First-principles data

HSE06-D3(BJ)//r²SCAN+rVV10 predicts that the etch step (*Si)GeHF2 + HF(g) → *SiH + GeHF3(g) (HF breaking the last Ge-Si back bond) on H-terminated Si(111) (one H per surface Si atom) (1.15 nm² slab model) (remark: its k-points omit Γ, so the gap may be too wide) has a vacuum-aligned lowest unoccupied level of the product slab, free of gaseous products of -3.42 eV.